Simulation summary

[r²SCAN] Be2GeO4 (space group I-42d), elements: metals: energy cost of the most favourable interchange of two atoms of different species = 2.20 eV
[r²SCAN] Pt3AlO6 (space group P21/m), elements: metals: energy cost of the most favourable interchange of two atoms of different species = 0.02 eV